First-principles data

We ran r2SCAN+D3(BJ) on a (100)-oriented Na3VBr6 surface (space group C2) (13.4 Å film) and found that its largest spin moment on one atom is 1.931 μB. We ran DFT (PBEsol) on FeIrPt6 (space group I4/mmm) and found that its density of states within about 0.2 eV of the Fermi level is 0.860 states/eV per atom, its spin polarisation near the Fermi level is 7.66 %, its shear modulus (Hill average) is 108.3 GPa, its Young's modulus (Hill average) is 288.2 GPa, its elastic constant C11 is 396.1 GPa and its elastic constant C12 is 240.6 GPa. We ran DFT-LDA on a (100)-oriented CaAlSi surface (space group I41md) (12.6 Å film) and found that its work function is 3.79 eV. We ran PET-MAD-S 1.6 (machine-learned potential) on Sc4Rh2AuCu (space group R-3m) and found that its energy of formation is -0.81 eV per atom.